Calculated properties

Compound  Functional  Remark  Distance to the nearest Al atom (at the easiest hop's saddle) [Å]  Height above the clean surface's outermost atom (at the easiest hop's saddle) [Å]  Magnitude of its Hirshfeld spin moment (at the easiest hop's saddle) [μB]
isolated W adatom on Al(111) whose top layer contains Mg at a fraction of 1/4  r2SCAN+rVV10  functionals disagree on its spin; the added element's arrangement is assumed  2.36  1.34  2.07